Computed values

Q: What does LAK on r²SCAN geometries give for a Ga atom (bonded to 4 O; to 5 O without the defect; 2.97 Å from the defect) at an O vacancy (charge +2; the missing O was bonded to 1 In and 2 Ga; nearest metals In at 2.1 Å, Ga at 2.2 Å, Ga at 2.4 Å, Ga at 3.0 Å and Ga at 3.7 Å) in amorphous In-Ga oxide (In:Ga = 1:2) (remark: such values missed their lab check; a learned potential made the glass; includes a lasting rearrangement of the glass)?
A: The C_Q (e²qQ/h) of ⁷¹Ga is -16.6 MHz.

Task: estimate the r2SCAN meta-GGA result for a Ga atom (bonded to 4 O; 3.84 Å from the defect) at an O vacancy holding one H (charge -1; as H on metal; the missing O was bonded to 3 Ga; nearest metals Ga at 1.8 Å, Ga at 1.8 Å, Ga at 2.0 Å, Ga at 3.3 Å and Ga at 3.6 Å) in amorphous In-Ga oxide (In:Ga = 1:5) (remark: such values missed their lab check; a learned potential made the glass; metals trap two of the electrons, and in HSE06 such forms are almost never as stable as charge +1).
Answer: C_Q (e²qQ/h) of ⁷¹Ga -19.1 MHz and asymmetry parameter of the nuclear quadrupole interaction 0.82

Q: What does r2SCAN meta-GGA give for a Ga atom (bonded to 4 O at 1.80 to 1.87 Å) (the lower in coupling of 2 such) in non-crystalline Ga-Zn oxide of metal composition Ga:Zn = 1:1 (defect-free, melt-quenched sample 7) (remark: such values missed their lab check; a learned potential made the glass)?
A: The C_Q (e²qQ/h) of ⁷¹Ga is -23.6 MHz and the asymmetry parameter of the nuclear quadrupole interaction is 0.41.

Q: What does LAK on r²SCAN geometries give for a Ga atom (bonded to 5 O; 2.95 Å from the defect) at interstitial H (charge -1; as a hydroxyl; nearest metals In at 2.4 Å, In at 2.5 Å, In at 2.5 Å, In at 2.6 Å and Ga at 3.0 Å) in amorphous In-Ga oxide (In:Ga = 2:1) (remark: such values missed their lab check; a learned potential made the glass; metals trap two of the electrons, and in HSE06 such forms are almost never as stable as charge +1; includes a lasting rearrangement of the glass)?
A: The C_Q (e²qQ/h) of ⁷¹Ga is 11.4 MHz.

Task: estimate the LAK on r²SCAN geometries result for a Ga atom (bonded to 4 O; to 5 O without the defect; 2.47 Å from the defect) at an O vacancy holding one H (charge +1; as H on metal; the missing O was bonded to 2 Ga and 1 Zn; nearest metals Ga at 2.1 Å, Zn at 2.4 Å, Ga at 2.5 Å, Ga at 2.6 Å and Zn at 3.2 Å) in non-crystalline Ga-Zn oxide of metal composition Ga:Zn = 2:1 (remark: such values missed their lab check; a learned potential made the glass).
Answer: C_Q (e²qQ/h) of ⁷¹Ga 14.8 MHz

Task: estimate the r2SCAN meta-GGA result for a Ga atom (bonded to 4 O; 3.42 Å from the defect) at an O vacancy (charge +2; the missing O was bonded to 2 In and 1 Zn; nearest metals In at 2.3 Å, Zn at 2.6 Å, Zn at 2.8 Å, In at 2.9 Å and Zn at 3.2 Å) in amorphous In-Ga-Zn oxide (In:Ga:Zn = 2:1:2) (remark: such values missed their lab check; a learned potential made the glass).
Answer: C_Q (e²qQ/h) of ⁷¹Ga 18.4 MHz and asymmetry parameter of the nuclear quadrupole interaction 0.27

Q: What does r2SCAN meta-GGA give for a Ga atom (bonded to 4 O; 3.26 Å from the defect) at an O vacancy holding two H (charge +2; as one H on metal and a hydroxyl; the missing O was bonded to 1 In, 1 Ga and 1 Zn; nearest metals Zn at 1.9 Å, Ga at 2.1 Å, In at 2.9 Å, Ga at 3.3 Å and Ga at 3.3 Å) in amorphous In-Ga-Zn oxide (In:Ga:Zn = 1:2:1) (remark: such values missed their lab check; a learned potential made the glass)?
A: The C_Q (e²qQ/h) of ⁷¹Ga is 14.4 MHz and the asymmetry parameter of the nuclear quadrupole interaction is 0.62.

Task: estimate the HSE06 on r²SCAN geometries result for a Ga atom (bonded to 4 O; 3.45 Å from the defect) at interstitial H (charge -1; as a hydroxyl; nearest metals Ga at 2.3 Å, Ga at 2.6 Å, In at 2.6 Å, In at 2.9 Å and Ga at 3.1 Å) in non-crystalline In-Ga oxide of metal composition In:Ga = 1:1 (remark: such values missed their lab check; a learned potential made the glass; metals trap two of the electrons, and in HSE06 such forms are almost never as stable as charge +1; includes a lasting rearrangement of the glass).
Answer: C_Q (e²qQ/h) of ⁷¹Ga -11.5 MHz

Task: estimate the r2SCAN meta-GGA result for a Ga atom (bonded to 4 O; to 5 O without the defect; 2.31 Å from the defect) at an O vacancy (charge 0; the missing O was bonded to 3 Ga; nearest metals Ga at 1.4 Å, Ga at 1.7 Å, Ga at 2.3 Å, Ga at 3.3 Å and Ga at 3.4 Å) in Ga2O3 with an amorphous structure (remark: such values missed their lab check; a learned potential made the glass; includes a lasting rearrangement of the glass).
Answer: C_Q (e²qQ/h) of ⁷¹Ga 33.1 MHz and asymmetry parameter of the nuclear quadrupole interaction 0.42

Task: estimate the LAK on r²SCAN geometries result for a Ga atom (bonded to 4 O; 3.30 Å from the defect) at interstitial H (charge +1; as a hydroxyl; nearest metals Ga at 2.4 Å, Ga at 2.4 Å, Ga at 2.8 Å, Zn at 2.9 Å and Ga at 3.0 Å) in amorphous In-Ga-Zn oxide (In:Ga:Zn = 1:4:1) (remark: such values missed their lab check; a learned potential made the glass).
Answer: C_Q (e²qQ/h) of ⁷¹Ga -17.4 MHz

Task: estimate the LAK on r²SCAN geometries result for a Ga atom (bonded to 4 O; 3.68 Å from the defect) at an O vacancy holding one H (charge -1; as H on metal; the missing O was bonded to 3 In and 1 Ga; nearest metals In at 2.1 Å, In at 2.2 Å, Ga at 2.5 Å, In at 2.7 Å and In at 3.6 Å) in non-crystalline In-Ga oxide of metal composition In:Ga = 3:1 (remark: such values missed their lab check; a learned potential made the glass; it may ionize in a larger cell; metals trap two of the electrons, and in HSE06 such forms are almost never as stable as charge +1).
Answer: C_Q (e²qQ/h) of ⁷¹Ga 17.5 MHz

Q: What does HSE06 on r²SCAN geometries give for a Ga atom (bonded to 4 O at 1.82 to 1.88 Å) (the lower in coupling of 2 such) in non-crystalline Ga-Zn oxide of metal composition Ga:Zn = 5:1 (defect-free, melt-quenched sample 3) (remark: such values missed their lab check; a learned potential made the glass)?
A: The C_Q (e²qQ/h) of ⁷¹Ga is -21.2 MHz.

Q: What does r2SCAN meta-GGA give for a Ga atom (bonded to 4 O at 1.82 to 1.86 Å) (the highest in coupling of 3 such) in amorphous InGaZnO_x (In/Ga/Zn molar ratio 1/3/2) (defect-free, melt-quenched sample 8) (remark: such values missed their lab check; a learned potential made the glass)?
A: The C_Q (e²qQ/h) of ⁷¹Ga is 15.9 MHz and the asymmetry parameter of the nuclear quadrupole interaction is 0.24.

Q: What does HSE06 on r²SCAN geometries give for a Ga atom (with a share of the trapped electrons; neighbours O at 1.89, 1.93 and 1.94 Å; nearest metal Zn at 2.36 Å; 2.61 Å from the defect) at interstitial H (charge -1; as a hydroxyl; nearest metals Zn at 2.4 Å, Ga at 2.4 Å, Ga at 2.6 Å, Ga at 2.8 Å and Zn at 3.1 Å) in amorphous InGaZnO_x (In/Ga/Zn molar ratio 1/3/6) (remark: such values missed their lab check; a learned potential made the glass; metals trap two of the electrons, and in HSE06 such forms are almost never as stable as charge +1)?
A: The C_Q (e²qQ/h) of ⁷¹Ga is -28.0 MHz and the asymmetry parameter of the nuclear quadrupole interaction is 0.17.

Q: What does r2SCAN meta-GGA give for a Ga atom (bonded to 4 O at 1.83 to 1.90 Å) in amorphous InGaZnO_x (In/Ga/Zn molar ratio 2/3/1) (defect-free, melt-quenched sample 5) (remark: such values missed their lab check; a learned potential made the glass)?
A: The C_Q (e²qQ/h) of ⁷¹Ga is 11.2 MHz and the asymmetry parameter of the nuclear quadrupole interaction is 0.43.

Q: What does r2SCAN meta-GGA give for a Ga atom (bonded to 4 O; 3.95 Å from the defect) at an O vacancy with one H 2.6 Å away (charge -1; as H on metal; the missing O was bonded to 2 In and 2 Zn; the metals nearest to the vacant site are Zn at 1.6 Å, In at 1.9 Å, In at 2.1 Å, Zn at 2.5 Å and Zn at 3.5 Å) in amorphous InGaZnO_x (In/Ga/Zn molar ratio 2/1/1) (remark: such values missed their lab check; a learned potential made the glass; metals trap two of the electrons, and in HSE06 such forms are almost never as stable as charge +1)?
A: The C_Q (e²qQ/h) of ⁷¹Ga is 17.6 MHz and the asymmetry parameter of the nuclear quadrupole interaction is 0.86.